Computed values

Compound; Symmetry; Theory; Remark; Result; measured
Cu2InAlSeS3; P1; DFT-r2SCAN; -; "κL along a at room temperature (BTE, r2SCAN) 5.70 W/(m K); lattice thermal cond. κ_latt ∥ b (T = 300 K, r2SCAN, Boltzmann eq.) 5.48 W/(m K); r2SCAN BTE lattice thermal conductivity along c at room temperature 5.54 W/(m K); MFP below which phonons contribute 50% of κ_lat at room temperature (r²SCAN, BTE) 168.9 nm; isotopically pure average lattice thermal conductivity at room temperature (r2SCAN, BTE) 5.61 W/(m K); four-phonon (4ph) share of scattering among the phonons responsible for heat transport at room temperature from the Peierls–Boltzmann equation in r2SCAN 13.8 %"; -
ordered Mg0.5Hg0.5Te; R3m; DFT-r2SCAN; -; "κL along a at room temperature (BTE, r2SCAN) 2.04 W/(m K); lattice thermal cond. κ_latt ∥ b (T = 300 K, r2SCAN, Boltzmann eq.) 2.04 W/(m K); r2SCAN BTE lattice thermal conductivity along c at room temperature 1.31 W/(m K); MFP below which phonons contribute 50% of κ_lat at room temperature (r²SCAN, BTE) 23.5 nm; isotopically pure average lattice thermal conductivity at room temperature (r2SCAN, BTE) 1.81 W/(m K); four-phonon (4ph) share of scattering among the phonons responsible for heat transport at room temperature from the Peierls–Boltzmann equation in r2SCAN 31.5 %"; -
Y4Zr3O12; P-1; DFT-r2SCAN; -; "κL along a at room temperature (BTE, r2SCAN) 6.37 W/(m K); lattice thermal cond. κ_latt ∥ b (T = 300 K, r2SCAN, Boltzmann eq.) 7.18 W/(m K); r2SCAN BTE lattice thermal conductivity along c at room temperature 5.39 W/(m K); MFP below which phonons contribute 50% of κ_lat at room temperature (r²SCAN, BTE) 56.2 nm; isotopically pure average lattice thermal conductivity at room temperature (r2SCAN, BTE) 6.39 W/(m K); four-phonon (4ph) share of scattering among the phonons responsible for heat transport at room temperature from the Peierls–Boltzmann equation in r2SCAN 3.7 %"; -
MgAs2O6; P-31m; DFT-r2SCAN; -; "κL along a at room temperature (BTE, r2SCAN) 24.81 W/(m K); lattice thermal cond. κ_latt ∥ b (T = 300 K, r2SCAN, Boltzmann eq.) 24.81 W/(m K); r2SCAN BTE lattice thermal conductivity along c at room temperature 9.37 W/(m K); MFP below which phonons contribute 50% of κ_lat at room temperature (r²SCAN, BTE) 44.4 nm; isotopically pure average lattice thermal conductivity at room temperature (r2SCAN, BTE) 19.84 W/(m K); four-phonon (4ph) share of scattering among the phonons responsible for heat transport at room temperature from the Peierls–Boltzmann equation in r2SCAN 3.9 %"; -
Ga2Si2O7; P21/c; DFT-r2SCAN; -; "κL along a at room temperature (BTE, r2SCAN) 10.70 W/(m K); lattice thermal cond. κ_latt ∥ b (T = 300 K, r2SCAN, Boltzmann eq.) 10.48 W/(m K); r2SCAN BTE lattice thermal conductivity along c at room temperature 9.00 W/(m K); MFP below which phonons contribute 50% of κ_lat at room temperature (r²SCAN, BTE) 76.8 nm; isotopically pure average lattice thermal conductivity at room temperature (r2SCAN, BTE) 10.27 W/(m K); four-phonon (4ph) share of scattering among the phonons responsible for heat transport at room temperature from the Peierls–Boltzmann equation in r2SCAN 6.3 %"; -
chalcopyrite AGSe; -; DFT-r2SCAN; -; "κL along a at room temperature (BTE, r2SCAN) 0.87 W/(m K); lattice thermal cond. κ_latt ∥ b (T = 300 K, r2SCAN, Boltzmann eq.) 0.87 W/(m K); r2SCAN BTE lattice thermal conductivity along c at room temperature 0.77 W/(m K); MFP below which phonons contribute 50% of κ_lat at room temperature (r²SCAN, BTE) 8.8 nm; isotopically pure average lattice thermal conductivity at room temperature (r2SCAN, BTE) 0.84 W/(m K); four-phonon (4ph) share of scattering among the phonons responsible for heat transport at room temperature from the Peierls–Boltzmann equation in r2SCAN 34.0 %"; thermal conductivity = 1.1 W/(m K) (single crystal, in the basal plane), thermal conductivity = 1 W/(m K) (single crystal, along c)
LaBiSe; P4/nmm; DFT-r2SCAN; "without scattering by electrons; metallic, and in good metals electrons carry most of the heat; the lattice part leaves out scattering by electrons, so may be too high"; "κL along a at room temperature (BTE, r2SCAN) 6.14 W/(m K); lattice thermal cond. κ_latt ∥ b (T = 300 K, r2SCAN, Boltzmann eq.) 6.14 W/(m K); r2SCAN BTE lattice thermal conductivity along c at room temperature 1.73 W/(m K); isotopically pure average lattice thermal conductivity at room temperature (r2SCAN, BTE) 4.71 W/(m K); largest principal value of the r2SCAN BTE lattice thermal conductivity tensor at room temperature 6.14 W/(m K)"; -
ilmenite-type lithium metaarsenate; R-3; r2SCAN+rVV10; -; "κL along a at room temperature (BTE, r2SCAN) 29.38 W/(m K); lattice thermal cond. κ_latt ∥ b (T = 300 K, r2SCAN, Boltzmann eq.) 29.38 W/(m K); r2SCAN BTE lattice thermal conductivity along c at room temperature 8.14 W/(m K); MFP below which phonons contribute 50% of κ_lat at room temperature (r²SCAN, BTE) 56.5 nm; isotopically pure average lattice thermal conductivity at room temperature (r2SCAN, BTE) 22.42 W/(m K); four-phonon (4ph) share of scattering among the phonons responsible for heat transport at room temperature from the Peierls–Boltzmann equation in r2SCAN 6.0 %"; -
InAlO3; P63/mmc; DFT-r2SCAN; -; "κL along a at room temperature (BTE, r2SCAN) 30.03 W/(m K); lattice thermal cond. κ_latt ∥ b (T = 300 K, r2SCAN, Boltzmann eq.) 30.03 W/(m K); r2SCAN BTE lattice thermal conductivity along c at room temperature 26.31 W/(m K); MFP below which phonons contribute 50% of κ_lat at room temperature (r²SCAN, BTE) 103.3 nm; isotopically pure average lattice thermal conductivity at room temperature (r2SCAN, BTE) 28.84 W/(m K); four-phonon (4ph) share of scattering among the phonons responsible for heat transport at room temperature from the Peierls–Boltzmann equation in r2SCAN 3.0 %"; -
SrFeIrO6; P312; DFT-r2SCAN; without scattering by spins; "κL along a at room temperature (BTE, r2SCAN) 7.53 W/(m K); lattice thermal cond. κ_latt ∥ b (T = 300 K, r2SCAN, Boltzmann eq.) 7.53 W/(m K); r2SCAN BTE lattice thermal conductivity along c at room temperature 3.75 W/(m K); isotopically pure average lattice thermal conductivity at room temperature (r2SCAN, BTE) 6.29 W/(m K); largest principal value of the r2SCAN BTE lattice thermal conductivity tensor at room temperature 7.53 W/(m K)"; -
PbCu2CdSeS3; Cm; DFT-r2SCAN; "without scattering by electrons; metallic, and in good metals electrons carry most of the heat; the lattice part leaves out scattering by electrons, so may be too high"; "κL along a at room temperature (BTE, r2SCAN) 5.31 W/(m K); lattice thermal cond. κ_latt ∥ b (T = 300 K, r2SCAN, Boltzmann eq.) 4.67 W/(m K); r2SCAN BTE lattice thermal conductivity along c at room temperature 4.24 W/(m K); isotopically pure average lattice thermal conductivity at room temperature (r2SCAN, BTE) 4.54 W/(m K); largest principal value of the r2SCAN BTE lattice thermal conductivity tensor at room temperature 5.31 W/(m K)"; -
vysotskite (PdS); P42/m; DFT-r2SCAN; -; "κL along a at room temperature (BTE, r2SCAN) 24.29 W/(m K); lattice thermal cond. κ_latt ∥ b (T = 300 K, r2SCAN, Boltzmann eq.) 24.29 W/(m K); r2SCAN BTE lattice thermal conductivity along c at room temperature 18.49 W/(m K); MFP below which phonons contribute 50% of κ_lat at room temperature (r²SCAN, BTE) 149.5 nm; isotopically pure average lattice thermal conductivity at room temperature (r2SCAN, BTE) 24.67 W/(m K); 4ph share of heat-carrying phonon scattering at room temperature in r2SCAN 12.4 %"; -
Ag2GaTe3; Cc; r2SCAN+rVV10; "without scattering by electrons; metallic, and in good metals electrons carry most of the heat; the lattice part leaves out scattering by electrons, so may be too high"; "κL along a at room temperature (BTE, r2SCAN) 1.65 W/(m K); lattice thermal cond. κ_latt ∥ b (T = 300 K, r2SCAN, Boltzmann eq.) 1.48 W/(m K); r2SCAN BTE lattice thermal conductivity along c at room temperature 1.64 W/(m K); isotopically pure average lattice thermal conductivity at room temperature (r2SCAN, BTE) 1.58 W/(m K); largest principal value of the r2SCAN BTE lattice thermal conductivity tensor at room temperature 1.69 W/(m K)"; -
LaRhTeO6; P-31c; DFT-r2SCAN; -; "κL along a at room temperature (BTE, r2SCAN) 8.87 W/(m K); lattice thermal cond. κ_latt ∥ b (T = 300 K, r2SCAN, Boltzmann eq.) 8.87 W/(m K); r2SCAN BTE lattice thermal conductivity along c at room temperature 6.14 W/(m K); MFP below which phonons contribute 50% of κ_lat at room temperature (r²SCAN, BTE) 26.4 nm; isotopically pure average lattice thermal conductivity at room temperature (r2SCAN, BTE) 8.01 W/(m K); four-phonon (4ph) share of scattering among the phonons responsible for heat transport at room temperature from the Peierls–Boltzmann equation in r2SCAN 3.8 %"; -
TiGe2O6; C2/c; DFT-r2SCAN; -; "κL along a at room temperature (BTE, r2SCAN) 2.65 W/(m K); lattice thermal cond. κ_latt ∥ b (T = 300 K, r2SCAN, Boltzmann eq.) 2.73 W/(m K); r2SCAN BTE lattice thermal conductivity along c at room temperature 4.85 W/(m K); MFP below which phonons contribute 50% of κ_lat at room temperature (r²SCAN, BTE) 6.5 nm; isotopically pure average lattice thermal conductivity at room temperature (r2SCAN, BTE) 3.38 W/(m K); four-phonon (4ph) share of scattering among the phonons responsible for heat transport at room temperature from the Peierls–Boltzmann equation in r2SCAN 29.5 %"; -
zinc oxide (ZnO); F-43m; DFT-r2SCAN; -; "κL along a at room temperature (BTE, r2SCAN) 52.96 W/(m K); lattice thermal cond. κ_latt ∥ b (T = 300 K, r2SCAN, Boltzmann eq.) 52.96 W/(m K); r2SCAN BTE lattice thermal conductivity along c at room temperature 52.96 W/(m K); MFP below which phonons contribute 50% of κ_lat at room temperature (r²SCAN, BTE) 122.7 nm; isotopically pure average lattice thermal conductivity at room temperature (r2SCAN, BTE) 59.49 W/(m K); four-phonon (4ph) share of scattering among the phonons responsible for heat transport at room temperature from the Peierls–Boltzmann equation in r2SCAN 13.8 %"; "ZnO (P63mc): thermal conductivity = 54 W/(m K) (single crystal, along c, 300 K); ZnO (wurtzite, P63mc): thermal conductivity = 60 W/(m K) (in the basal plane)"